Simulation summary

RPBE//rev-vdW-DF2 predicts that the surface reaction MoO(NH2)Cl3(ads) → MoO(HCl)(NH)Cl2(ads) on Mo/N-terminated β-Mo2N(001) (remark: this method puts whole depositions too far uphill) has a reaction energy relative to isolated adsorbed species, without coadsorbate interactions of 1.33 eV.

optB88-vdW//r2SCAN+rVV10 predicts that the reaction O-H* + Hf(NMe2)4 → O-Hf(NMe2)3* + HNMe2 (Hf(NMe2)4 = tetrakis(dimethylamido)hafnium) on amorphous MoO3 with 4.1 OH/nm² (model of the native oxide on Mo) (1.46 nm² periodic slab model) (remark: not checked against measurements; one patch of a glass that a learned potential made) has an energy of the separated products relative to the separated reactants, with surface annealing of -2.04 eV.